Simulation summary

Crystal & Symmetry & Theory & Remark & E$_{form}$ [eV per atom] \\
\hline
Cs$_3$K$_3$ZnSe$_4$ (cesium potassium zinc selenide) & P6$_3$mc, hexagonal & DFT (PBEsol) & doubtful: it includes the strain energy of another functional's geometry & -1.2 \\